Calculations on AgSH (Aem2, #39) with r²SCAN+rVV10 shifted to the HSE06 gap yield an index of refraction for a-polarized light (589 nm) of 2.35, a real part of the refractive index for E ∥ b at 589 nm of 2.36 and a refractive index at 589 nm for light polarized along c of 2.52.
With r²SCAN, we obtain for Sc2Pt9Zn (P4/mmm, #123) a mean atoms-in-molecules (AIM) basin volume for Sc of 9.0 Å³, a mean atoms-in-molecules (AIM) basin volume for Pt of 17.5 Å³ and a mean atoms-in-molecules (AIM) basin volume for Zn of 9.9 Å³.
With r²SCAN, we obtain for MnCoIr2 (I-4m2, #119) a magnetic moment of 0.0 μB/atom.
With r²SCAN, we obtain for Sc2Mn5B4 (Fmmm, #69) a first-neighbor distance r(Mn–B) of 2.00 Å and a first-neighbor distance r(Sc–B) of 2.68 Å.
Calculations on Li2PmCoH8 (P-3m1, #164) with r²SCAN yield an atomic volume of 8 Å³/atom.
With r²SCAN+rVV10, we obtain for BiInS2 (C2/m, #12) a per-atom electron population of the occupied Bi(6s) states of 1.9, a Bi 6s-band center vs. EF (occupied states) of -10.95 eV, a per-atom electron population of the occupied Bi(6p) states of 2.7, a Bi 6p-band center vs. EF (occupied states) of -3.08 eV, a per-atom electron population of the occupied In(5s) states of 0.9 and an In 5s-band center vs. EF (occupied states) of -7.08 eV.
Calculations on VFeCoIr (Pmmm, #47) with r²SCAN yield a shear elastic modulus of 110 GPa, a Young's modulus of 279 GPa, a Poisson ratio (ν) of 0.27, a density of 11.9 g/cm³, a bulk modulus of 206 GPa and a universal anisotropic index of 1.2.
Calculations on Ca3SeO6 (P21/c, #14) with r²SCAN shifted to the HSE06 gap yield a principal refractive index at 589 nm (axis inclined 24° to c) of 1.86, a 589 nm refractive index along an indicatrix axis inclined at 11° to a of 1.87 and a real part of the refractive index for E ∥ b at 589 nm of 1.87.
Calculations on tetragonal LaOF with r²SCAN yield a La-site Vzz of 3.51 ×10²¹ V/m², a La-site field-gradient asymmetry parameter of 0.00, a magnitude of the La quadrupole coupling constant of 17.5 MHz, a highest La NQR frequency of 3.74 MHz, an O-site Vzz of 0.147 ×10²¹ V/m² and an O-site field-gradient asymmetry parameter of 0.01.
With r²SCAN, we obtain for B2 RhGa (Pm-3m, #221) a first-neighbor distance r(Rh–Ga) of 2.60 Å.
Calculations on Ag2Ga3Al4 (C2/m, #12) with r²SCAN yield a DOS(EF) of 0.33 per eV per atom.
With r²SCAN, we obtain for Ti5TaFe4 (P4/mmm, #123) an ε2^inter(3 eV) of 30 and an ε2^inter(5 eV) of 11.